## HfTi2S6 [P-31m]
r²SCAN+rVV10, quasi-harmonic to first order results
r²SCAN orientation-averaged coefficient of linear thermal expansion at 300 K: 17.0 ×10⁻⁶ K⁻¹
mode-averaged Grüneisen parameter at 300 K calculated with the r²SCAN functional: 0.85
thermal pressure coefficient αK_T at 300 K calculated with r²SCAN: 1.54 MPa/K
axial thermal expansivity along a at T = 300 K from r²SCAN: 13.5 ×10⁻⁶ K⁻¹
coefficient of thermal expansion αb in the b direction at 300 K calculated with r2SCAN: 13.5 ×10⁻⁶ K⁻¹
thermal expansion coefficient along the c axis at 300 K calculated with r2SCAN: 23.9 ×10⁻⁶ K⁻¹

## Al2Ge2O7 [P-1, no. 2]
r²SCAN, quasi-harmonic to first order results
r²SCAN orientation-averaged coefficient of linear thermal expansion at 300 K: 5.7 ×10⁻⁶ K⁻¹
average linear thermal expansion coefficient from 300 to 1000 K calculated with r2SCAN: 7.5 ×10⁻⁶ K⁻¹
mode-averaged Grüneisen parameter at 300 K calculated with the r²SCAN functional: 1.27
thermal pressure coefficient αK_T at 300 K calculated with r²SCAN: 3.84 MPa/K

## Th2ZrNbSb2 [Immm, no. 71]
r²SCAN, quasi-harmonic to first order results
r²SCAN orientation-averaged coefficient of linear thermal expansion at 300 K: 7.8 ×10⁻⁶ K⁻¹
average linear thermal expansion coefficient from 300 to 1000 K calculated with r2SCAN: 8.0 ×10⁻⁶ K⁻¹
mode-averaged Grüneisen parameter at 300 K calculated with the r²SCAN functional: 1.58
thermal pressure coefficient αK_T at 300 K calculated with r²SCAN: 2.46 MPa/K

## Ruddlesden-Popper Ba2ZrO4
r²SCAN, quasi-harmonic to first order results
r²SCAN orientation-averaged coefficient of linear thermal expansion at 300 K: 9.9 ×10⁻⁶ K⁻¹
average linear thermal expansion coefficient from 300 to 1000 K calculated with r2SCAN: 10.8 ×10⁻⁶ K⁻¹
mode-averaged Grüneisen parameter at 300 K calculated with the r²SCAN functional: 1.62
thermal pressure coefficient αK_T at 300 K calculated with r²SCAN: 3.40 MPa/K
axial thermal expansivity along a at T = 300 K from r²SCAN: 9.0 ×10⁻⁶ K⁻¹
coefficient of thermal expansion αb in the b direction at 300 K calculated with r2SCAN: 9.0 ×10⁻⁶ K⁻¹

## Ti3Mo2C3N2 [P6_3/mmc, no. 194]
r²SCAN, quasi-harmonic to first order results
r²SCAN orientation-averaged coefficient of linear thermal expansion at 300 K: 5.8 ×10⁻⁶ K⁻¹
average linear thermal expansion coefficient from 300 to 1000 K calculated with r2SCAN: 7.3 ×10⁻⁶ K⁻¹
mode-averaged Grüneisen parameter at 300 K calculated with the r²SCAN functional: 1.81
thermal pressure coefficient αK_T at 300 K calculated with r²SCAN: 5.38 MPa/K

## SrB2O3(OH)2 [P2_1, no. 4]
r²SCAN+rVV10, quasi-harmonic to first order results
r²SCAN orientation-averaged coefficient of linear thermal expansion at 300 K: 10.8 ×10⁻⁶ K⁻¹
average linear thermal expansion coefficient from 300 to 1000 K calculated with r2SCAN: 13.0 ×10⁻⁶ K⁻¹
mode-averaged Grüneisen parameter at 300 K calculated with the r²SCAN functional: 1.10
thermal pressure coefficient αK_T at 300 K calculated with r²SCAN: 2.70 MPa/K

## HfTiWAu [P4/nmm, no. 129]
r²SCAN, quasi-harmonic to first order results
r²SCAN orientation-averaged coefficient of linear thermal expansion at 300 K: 8.6 ×10⁻⁶ K⁻¹
average linear thermal expansion coefficient from 300 to 1000 K calculated with r2SCAN: 8.9 ×10⁻⁶ K⁻¹
mode-averaged Grüneisen parameter at 300 K calculated with the r²SCAN functional: 1.85
thermal pressure coefficient αK_T at 300 K calculated with r²SCAN: 4.24 MPa/K
axial thermal expansivity along a at T = 300 K from r²SCAN: 5.0 ×10⁻⁶ K⁻¹
coefficient of thermal expansion αb in the b direction at 300 K calculated with r2SCAN: 5.0 ×10⁻⁶ K⁻¹